Computed values

Within HSE06 hybrid DFT, CaGe2O5 (P-1) (under an applied pressure of 6 GPa) is found to have a calculated direct gap Eg,dir of 5.054 eV.
Within DFT (PBEsol), TaLaMg2O6 (R-3) is found to have a modulus of rigidity (Hill average) of 79.14 GPa, a Young's modulus E in the Hill approximation of 203.3 GPa, a C11 of 275.0 GPa, a C12 of 113.8 GPa and a C13 of 93.41 GPa.